First-principles data

At the rev-vdW-DF2 level, CH2NH* dissociation to CHNH* + H* on the HfN(100) surface exposing both Hf and N (remark: not checked against measurements; the program warned about an electronic state) shows a reaction energy (each species adsorbed separately) of 0.15 eV. At the RPBE//rev-vdW-DF2 level, the reaction Mo((CH3)3CNH)N* → MoN* + (CH3)3CNH* on Mo/N-terminated β-Mo2N(001) (remark: this method puts whole depositions too far uphill) shows a reaction energy (each species adsorbed separately) of 0.95 eV. According to r2SCAN+rVV10//rev-vdW-DF2, the reaction HCOOH* → CHOH* + O* on Mo(110) precovered with 10.7 F per nm² (1.12 nm² cell) (remark: not checked against measurements; the layer rearranges into a higher form than its reference, and a lower one may exist; the layer has a lower arrangement that the search missed) has a reaction energy (each species adsorbed separately) of -1.15 eV. At the r2SCAN+rVV10 level, the reaction WCl4* → WCl3* + Cl* (further dissociation; following WCl5 → WCl4* + Cl*; the grafted W is bonded to four Ru of the surface) on bare Ru(0001) (1.01 nm² cell) (remark: not checked against measurements) shows a reaction energy of -0.22 eV and a reaction energy (to the product, at the best site found) of -0.58 eV. According to optB88-vdW//rev-vdW-DF2, the surface reaction CH2CHCH2(ads) + O(ads) → CH2CHCH(ads) + OH(ads) on Ir(211) (remark: not checked against measurements) has a reaction energy (each species adsorbed separately) of 0.24 eV. According to r2SCAN+rVV10//rev-vdW-DF2, AlClI* dissociation to AlI* + Cl* on the (110) face of the γ phase of TiAl, Al-terminated (remark: this method puts whole depositions too far uphill; the slab's lower magnetic state isn't used) has a reaction energy (each species adsorbed separately) of 0.29 eV. According to rev-vdW-DF2//r2SCAN+rVV10, the reaction O-H* + Ru(tmm)(CO)3 → O-Ru(CO)3(tmm·H)* (Ru(tmm)(CO)3 = tricarbonyl(trimethylenemethane)ruthenium) at a full inhibitor layer of butylphosphonic acid (bound by BuPO3H2 + OH* → PC4H10O3* + H2O; 3.4 per nm²), less one molecule per cell, on a-TiO2 (4.1 OH/nm²) (in-plane cell area 1.46 nm²) (remark: not checked against measurements; one patch of a glass that a learned potential made; the reference layer relaxed to a lower form) has a reaction energy (from the separated reactants to the adsorbed products) of 1.23 eV. At the optB88-vdW//r2SCAN+rVV10 level, the reaction N-H* + MoO2Cl2 → N-MoO2Cl* + HCl on TiN(111) slab with NH groups filling all the positions that would continue the N sublattice (in-plane cell area 0.93 nm²) (remark: not checked against measurements) shows a reaction energy (from the separated reactants to the adsorbed products) of -1.21 eV, a reaction energy (from the separated reactants to the separated products) of -0.95 eV and a desorption energy of the gaseous product of 0.26 eV. According to r2SCAN+rVV10//rev-vdW-DF2, the reaction Co(acac)* → Co* + acac* on Si-terminated CoSi2(111) (acac: acetylacetonate) (remark: this method puts whole depositions too far uphill) has a reaction energy (each species adsorbed separately) of -0.31 eV. According to optB88-vdW//rev-vdW-DF2, the reaction Rh(CH2CHCHCH2)* → Rh(CH2CHCCH2)* + H* on Rh(111) (remark: this method puts whole depositions too far uphill) has a reaction energy (each species adsorbed separately) of -0.02 eV. At the rev-vdW-DF2//r2SCAN+rVV10 level, the reaction H(g) + SiH3* → SiH2* + H2(g) (abstraction by a radical) at a surface Si atom at a step's edge on otherwise H-covered 4H-SiC(000-1) with bilayer steps (a neighbouring Si bears H, 2.62 nm² cell) (remark: not checked against measurements) shows a reaction energy (from the separated reactants to the separated products) of -0.95 eV, a reaction energy (from the separated reactants to the adsorbed products, before desorption) of -1.00 eV and a desorption energy of the gaseous product of 0.05 eV. At the rev-vdW-DF2 level, CH3CCH_ads → CH3CC_ads + H_ads on silicon-terminated TaSi2(10-12) (remark: not checked against measurements) shows a reaction energy (each species adsorbed separately) of -0.09 eV. At the rev-vdW-DF2//r2SCAN+rVV10 level, the etch step (*Si)SiBr3 + HBr(g) → *SiH + SiBr4(g) (HBr breaking the last Si-Si back bond; once the site has reacted with 2 HBr) on (2×1) Si(100) with one hydrogen atom chemisorbed on each atom of the surface dimers (A_cell = 1.18 nm²) (remark: not checked against measurements; may include the relief of strain in an etched pit) shows a reaction energy (from the separated reactants to the separated products) of -0.70 eV, a reaction energy (from the separated reactants to the adsorbed products, before desorption) of -1.17 eV and a desorption energy of the gaseous product of 0.47 eV. According to r2SCAN+rVV10//rev-vdW-DF2, the reaction C2H6* → C2H5* + H* on N-terminated ε-TaN(10-11) (remark: not checked against measurements) has a reaction energy (each species adsorbed separately) of -1.09 eV. At the RPBE//rev-vdW-DF2 level, CH3NH* → CH3* + NH* on Al-terminated Al3Ta(110) (remark: not checked against measurements) shows a reaction energy (each species adsorbed separately) of -0.20 eV. According to HSE06-D3(BJ)//r2SCAN+rVV10, the reaction N-H* + SiH3Cl → N-SiH3* + HCl on a-Si2N2O with NH2, OH and NH surface densities of 1.7, 3.4 and 3.4 nm⁻² (in-plane cell area 1.18 nm²) (remark: not checked against measurements; its edge-sharing tetrahedra may be unusually reactive; one patch of a glass that a learned potential made; the slab has a lower form) has a reaction energy (from the separated reactants to the separated products) of 0.33 eV. According to r2SCAN+rVV10//rev-vdW-DF2, the dissociation of adsorbed W(OH)F4 into adsorbed WF4 and OH on the Si-terminated (112) surface of tetragonal WSi2 (remark: this method puts whole depositions too far uphill) has a reaction energy (each species adsorbed separately) of -0.11 eV. According to optB88-vdW//rev-vdW-DF2, the surface reaction CH3CCH(ads) → CH3CC(ads) + H(ads) on ScSi(010) with mixed Sc/Si termination (c < a < b) (remark: not checked against measurements) has a reaction energy (each species adsorbed separately) of -0.04 eV. According to RPBE//rev-vdW-DF2, scission of surface-bound Si(CH3)2(CHCH2) into surface-bound Si(CH3)(CHCH2) and CH3 on the Al termination of θ-CuAl2(001) (remark: not checked against measurements) has a reaction energy (each species adsorbed separately) of -0.12 eV. According to rev-vdW-DF2, splitting of chemisorbed MoOCl3 into adsorbed MoOCl2 and a chlorine adatom on Si-terminated MoSi2(112) with the tetragonal structure (remark: this method puts whole depositions too far uphill) has a reaction energy (each species adsorbed separately) of -0.94 eV. At the rev-vdW-DF2 level, the bond scission of adsorbed SiF3 that gives SiF2* and F* on tungsten (110) (remark: not checked against measurements) shows a reaction energy (each species adsorbed separately) of 0.26 eV. According to r2SCAN+rVV10//rev-vdW-DF2, SiF3I_ads → SiF2I_ads + F_ads on silicon-terminated Mo3Si(110) (remark: not checked against measurements) has a reaction energy (each species adsorbed separately) of -0.79 eV. At the rev-vdW-DF2//r2SCAN+rVV10 level, the reaction aniline → C6H6N* + H* (by C-H scission) on bare RuO2(110) (1.18 nm² cell) (remark: not checked against measurements; its electronic state is in doubt; r2SCAN+rVV10's magnetism here may be an artefact) shows a reaction energy (from the separated reactants to the adsorbed products) of -2.25 eV. At the r2SCAN+rVV10 level, the reaction Si-N + NH3 → Si-NH2 + H-N of one molecule with one Si-N bond in amorphous Hf2Si2O5N2 (mean over 3 typical bonds) (remark: this method missed its lab check on reaction energies; a learned potential made the glass; the search is unsure in glasses with a metal; at some sites the attacked bond doesn't fully break) shows a reaction energy (from the free gas and the empty glass, negative if favourable) of 1.20 eV.